- orthorhombic CaF₂ (Pnma, #62), -1% [010] uniaxial strain: PBEsol+D3(BJ) hole conductivity effective mass (directional harmonic mean) 2.198 m_0
- cubic perovskite SrFeO₃ (Pm3̄m, #221): r²SCAN density of states within about 0.2 eV of the Fermi energy 0.162 states/eV per atom, spin polarization ratio near the Fermi energy 17.88 %, shear modulus (VRH average) 104.6 GPa, isotropic Young's modulus in the Voigt–Reuss–Hill (VRH) scheme 256.9 GPa, second-order elastic constant C11 278.3 GPa, second-order elastic constant C12 96.83 GPa
- cubic RhAl₃ (Pm3̄m, #221): GGA-PBE frequency of the lowest Γ-point optical mode (negative values denote imaginary frequencies) 126.3 cm-1
- HfV2TiSi4 (R3m): MACE-MPA-0 (machine-learned potential) frequency of the lowest Γ-point optical mode (negative values denote imaginary frequencies) 94.66 cm-1
- trigonal Hf₂ZrSe₆ (P3̄m1, #164): PET-OMAD-S+D3(BJ) (machine-learned potential) V/N 23 Å³ per atom
- TaNbB2 (R-3m): vdW-DF-cx density of states within about 0.2 eV of the Fermi energy 0.200 states/eV per atom, avg. Fermi velocity vF 5.999 10⁵ m/s
- rhombohedral SiGe (R3̄m, #166): optB88-vdW second-order elastic constant C33 159.8 GPa, second-order elastic constant C44 49.88 GPa
- rhombohedral CoNiAl₂ (R3m, #160): EAM (force field) (remark: doubtful: it relaxed to a cell whose proportions differ from the given one's by over 8%) second-order elastic constant C44 37.08 GPa, polycrystalline Poisson's ratio ν (Hill average) 0.295, aggregate compressional wave velocity VP 4.929 km/s, speed of sound (shear waves, polycrystal) 2.657 km/s, elastic-constant Debye temperature TD 369.5 K